compound & theory & remark & result \\
\hline
bilayer Bi$_{2}$SeS$_{2}$ & r2SCAN+rVV10 & - & interfacial normal stiffness 38.8 GPa/nm; in-plane interlayer spring constant per unit area (k$_{∥}$) 17.3 GPa/nm; interlayer gap d$_{gap}$ (nucleus to nucleus) 2.747 Å \\
molybdenum ditelluride (001) (P2$_{1}$/m) grown on Cs$_{2}$HgO$_{2}$(110) (I4/mmm) & r2SCAN+rVV10 & this method failed a lab check: work of separation & W$_{sep}$ 0.29 J m⁻² \\
copper indium sulfide (110) (I$\bar{4}$2d)/zinc silicon arsenide (110) (I$\bar{4}$2d) heterojunction & r2SCAN+rVV10 with HSE06 band edges & not checked against measurements & valence band step from the substrate to the film -0.51 eV; conduction band step from the substrate to the film -1.02 eV \\
Pt5Ga3 on GaN(0001) & r2SCAN with HSE06 band edges & this method failed its lab check & E$_{c}$ − E$_{F}$ at the interface 1.29 eV; E$_{F}$ − E$_{v}$ at the interface 1.86 eV \\